r²SCAN gives Li$_3$Y$_2$Fe$_5$Te$_{10}$ [C2/m] a modulus of rigidity of 25 GPa and a Young modulus of 64 GPa.

r²SCAN predicts that BaTi2As2 [I4/mmm] has a modulus of rigidity of 33 GPa and a Young modulus of 84 GPa.

r²SCAN predicts that NbSiTe [P4/nmm] has a modulus of rigidity of 29 GPa and a Young modulus of 70 GPa.

r²SCAN gives MoMn$_4$C$_2$ [C2/c] a modulus of rigidity of 75 GPa and a Young modulus of 192 GPa.

r²SCAN+rVV10 gives NaFeSe$_2$ [R3] a modulus of rigidity of 9 GPa and a Young modulus of 23 GPa.

PBEsol gives Li2Co2NiRh3 [P-6m2] a modulus of rigidity of 64 GPa and a Young modulus of 169 GPa.

r²SCAN gives CaCuP4O12 [C2/c] a modulus of rigidity of 19 GPa and a Young modulus of 49 GPa.

r²SCAN+U gives CsMgCrF$_6$ [Imma] a modulus of rigidity of 37 GPa and a Young modulus of 93 GPa.

r²SCAN gives NiIr$_6$Ge$_{14}$ [Im-3m] a modulus of rigidity of 90 GPa and a Young modulus of 228 GPa.

r²SCAN predicts that CoPdAs [P-62m] has a modulus of rigidity of 61 GPa and a Young modulus of 165 GPa.

r²SCAN predicts that TiBe6 [I4/mmm] has a modulus of rigidity of 102 GPa and a Young modulus of 240 GPa.

r²SCAN predicts that CoNi$_8$ [Cmcm] has a modulus of rigidity of 90 GPa and a Young modulus of 237 GPa.